Simulation summary

Crystal & Space group & Theory & CIELAB lightness & CIE a* & Colour coordinate b* & C* (CIELAB color) \\
\hline
RhIr2Ga8 & C2/m & r²SCAN & 76 & 1 & 1 & 1 \\
ZnIr$_{8}$Y$_{3}$ & R3m & r²SCAN & 87 & -1 & 4 & 4 \\
InAgMgCa & F$\bar{4}$3m & r²SCAN & 87 & -5 & 10 & 11 \\
Pt$_{4}$YSr$_{2}$Ge$_{3}$ & P$\bar{4}$m2 & r²SCAN & 73 & -2 & 4 & 4 \\